Simulation summary

r2SCAN meta-GGA run on non-crystalline In-Ga oxide of metal composition In:Ga = 2:1, In atom (bonded to 6 O at 2.16 to 2.24 Å), pristine, quenched model 3 (remark: such values missed their lab check, which had only other elements; a learned potential made the glass) finished: ¹¹⁵In NQCC (C_Q) = -63 MHz, asymmetry parameter of the nuclear quadrupole interaction = 0.45